Calculated properties

tetragonal InLaMg₂Si (I4mm) by PET-MAD-S 1.6 (machine-learned potential) (remark: without LO-TO splitting) => top zone-centre optical mode 307 cm^-1
InAl3NSb3 (Pmm2) by DFT (r2SCAN) (remark: without LO-TO splitting) => top zone-centre optical mode 394 cm^-1
rhombohedral Ga₃MgRu₄ (R3̄m) by PET-OMat-S (machine-learned potential) (remark: without LO-TO splitting) => top zone-centre optical mode 322 cm^-1
tetragonal Al₆CrTa (P4/mmm) by DFT (r2SCAN) (remark: doubtful; without LO-TO splitting) => top zone-centre optical mode 374 cm^-1
rhombohedral Se₅Sn₄Zn (R3̄m) by PET-OMat-S (machine-learned potential) (remark: without LO-TO splitting) => top zone-centre optical mode 159 cm^-1
tetragonal Ca₂Ni₂O₅ (P4/mmm) by DFT (PBEsol) (remark: without LO-TO splitting) => top zone-centre optical mode 601 cm^-1
cubic LiRhSiZr (F4̄3m) by DFT (PBEsol) (remark: without LO-TO splitting) => top zone-centre optical mode 434 cm^-1
hcp Ru, +1.6% (0001) biaxial strain by DFT (r2SCAN) (remark: without LO-TO splitting) => top zone-centre optical mode 264 cm^-1